Calculated properties

Compound, Space group, System, Theory, Work function [eV]
Cr4SnS8, F-43m, "(001) surface, 10.0 Å film", DFT-PBEsol, 4.99
tetragonal V4W3Cr (110), "P4/mmm, No. 123", 8.5 Å film, DFT-PBEsol, 4.84
Ca4Pt3, R-3m, "(0001) surface, 7.9 Å film", DFT-PBEsol, 2.50
tetragonal HfPd2Au (110), "P4/mmm, No. 123", 9.7 Å film, DFT-PBEsol, 4.61